Computed values

Within LDA, neutral antisite Hf on the Ti sublattice (HfTi) (site 1 of 2) in HfTi₃Si₈ (space group C222) (24-atom cell) is found to have a mean outward shift of the defect site's first shell of neighbours of 0.052 Å and a largest shift of a host atom of 0.067 Å.
Within PBE, the (100) GaAl₂P₂As surface (space group Imm2) (11.7 Å film) (remark: doubtful: it includes the strain energy of another functional's geometry) is found to have a surface energy of 0.78 J/m².
Within PBE, GaAlInP2As (space group Cm) (remark: doubtful: it includes the strain energy of another functional's geometry) is found to have an energy of mixing from GaAl2P2As and GaIn2P2As in the Cm structure of 11.41 meV/atom.
Within MACE-MPA-0 (machine-learned potential), a substitutional vanadium impurity at the Ta site in a sheet of TaSe₂ (1 in 12) is found to have a substitution energy of 0.10 eV.
A (110) film of ScRu (about 9 Å thick, with Ti for the outermost Sc) was studied in PBE, where its work function equals 4.38 eV.
A two-dimensional crystal of HfSnS₂Se₂ (space group P2/m) (1 layer) was studied in PBE+D3(BJ), where its formation energy equals -0.85 eV per atom.
Within r²SCAN, the (100) D0a MoNi₃ surface (4.2 Å film) is found to have a density of states within about 0.2 eV of the Fermi level of 0.826 states/eV per atom.
Neutral antisite Si on the Ge sublattice (SiGe) (site 1 of 5) in Ge₅Si₃ (space group P3m1) (32-atom cell) was studied in PBE, where its mean outward shift of the defect site's first shell of neighbours equals -0.038 Å and its largest shift of a host atom equals 0.047 Å.
A substitutional Sn impurity at the Bi site (SnBi) (site 2 of 2) in Bi₂FeAlO₆ (space group R3) (1 in 6) was studied in PBE, where its lattice constant a equals 5.487 Å, its lattice constant c equals 14.00 Å, its mean distance from the doped site to its 6 nearest neighbours equals 2.159 Å and its change in volume per atom equals -0.852 %.
LiAlO2 (space group P41212) was studied in HSE06@PBE, where its calculated band gap equals 6.26 eV.
Ag₃Cu₂AuIn₂ (space group Pmm2) was studied in PET-OMat-S (machine-learned potential), where its bulk modulus equals 74 GPa.
SnSi₃ (space group Fmm2) was studied in PBE, where its volume equals 25.3 Å³ per atom.
Within PBEsol, HfTiGe₂O₈ (space group Pm) is found to have a volume of 17.1 Å³ per atom.
A (111) thin film of CoSi₂ (about 9 Å thick, with Fe for the outermost Si) was studied in PBE, where its work function equals 4.02 eV.
the (110) L10 PdAu surface (space group P4/mmm) (12.0 Å film) was studied in PBEsol, where its surface energy equals 1.62 J/m².
Within SevenNet-l3i5+D3(BJ) (machine-learned potential), a substitutional P impurity at the O site (PO) (site 3 of 4) in LuScSi₂O₇ (space group C2) (1 in 21) is found to have a substitution energy of 6.98 eV.